Simulation summary

Crystal & Symmetry & System & Theory & Result \\
\hline
2H-tungsten(IV) selenide & #194 & +3.6% biaxial strain in the (0001) plane & optB88-vdW & elastic strain energy 34.44 meV per atom; average in-plane stress (σxx + σyy)/2 (tensile > 0) 6.822 GPa \\
Ga₂SeS & - & 2D form & vdW-DF-cx & computed minimum vertical band gap 2.086 eV \\